formula; space group; method; result
orthorhombic SrCaZnSi3; Fmmm; r2SCAN meta-GGA; "abs(CQ) for Ca 0.466 MHz; highest Ca NQR frequency 0.099 MHz; EFG Vzz (Zn) 4.57 ×10²¹ V/m²; quadrupole asymmetry parameter for zinc 0.12; abs(CQ) for Zn 13.5 MHz; highest Zn NQR frequency 4.03 MHz"
monoclinic Tl3Tm2ScTe6; C2/m; r2SCAN+rVV10; "density of states effective mass for electrons 3.7 m₀; conduction-band effective DOS at 300 K 1.8e+20 cm^-3; gap to the next-higher conduction band 0.11 eV; effective mass of a hole (m*h) 0.21 m₀; mh* (DOS) 0.22 m₀; effective DOS Nv (T = 300 K) 2.5e+18 cm^-3"